AlGa7P8 (space group Pm), neutral phosphorus vacancy (VP) (site 4 of 6), 32-atom cell, from the pure elements by r²SCAN+rVV10 (remark: doubtful: it includes the strain energy of another functional's geometry) => defect formation enthalpy ΔHf 4.12 eV
Sc4Sb2PS (space group P2/m), neutral Sb vacancy (site 1 of 2), 32-atom cell, from the pure elements by PBEsol => defect formation enthalpy ΔHf 2.31 eV
B4InN4P (space group R3m), neutral nitrogen-on-phosphorus antisite defect (NP), 40-atom cell, from the pure elements by WC (remark: doubtful: it includes the strain energy of another functional's geometry) => defect formation enthalpy ΔHf -2.32 eV
CaLa3Te4 (space group P63/mmc), neutral lanthanum vacancy (VLa) (site 2 of 2), 64-atom cell, from the pure elements by PBEsol => defect formation enthalpy ΔHf 1.89 eV